Simulation summary

monoclinic ZrO2, Y on the Zr site adjacent to Ti on the Zr site, charge 0, spin 1/2, about C1 symmetry, nucleus: Ti with 6 O at 1.85 to 2.14 Å, part of the defect, 2.85 Å from the atom with the most spin | HSE06 (remark: transition-metal guests' couplings missed their lab check; a lower, rearranged state exists) | principal ⁴⁷Ti hyperfine value (smallest in size): 0.98 MHz | principal ⁴⁷Ti hyperfine value (middle in size): 1.06 MHz | principal ⁴⁷Ti hyperfine value (largest in size): 1.22 MHz | core-polarization part of the isotropic ⁴⁷Ti hyperfine coupling: -0.98 MHz
alpha-quartz GeO2, Ti on the Ge site, charge +1, spin 1/2, about C1 symmetry, nucleus: Ti with 4 O at 1.76 to 1.99 Å, part of the defect, 1.99 Å from the atom with the most spin | HSE06 (remark: transition-metal guests' couplings missed their lab check; a lower, rearranged state exists; much of the isotropic part may be the PAW potential's error; the orbital term is left out, and may be large) | principal ⁴⁷Ti hyperfine value (smallest in size): 6.21 MHz | principal ⁴⁷Ti hyperfine value (middle in size): 6.74 MHz | principal ⁴⁷Ti hyperfine value (largest in size): 6.93 MHz | core-polarization part of the isotropic ⁴⁷Ti hyperfine coupling: -2.13 MHz
HfO2 (Pca21), Ti on Hf's site next to Zr on Hf's site, charge -1, spin 1/2, about C1 symmetry, nucleus: Ti with 7 O at 2.03 to 2.39 Å, part of the defect and with the most spin | HSE06 (remark: transition-metal guests' couplings missed their lab check; much of the isotropic part may be the PAW potential's error; the electron may be partly the host's own; the orbital term is left out, and may be large) | principal ⁴⁷Ti hyperfine value (smallest in size): 20.3 MHz | principal ⁴⁷Ti hyperfine value (middle in size): 32.6 MHz | principal ⁴⁷Ti hyperfine value (largest in size): 80.0 MHz | core-polarization part of the isotropic ⁴⁷Ti hyperfine coupling: 62.0 MHz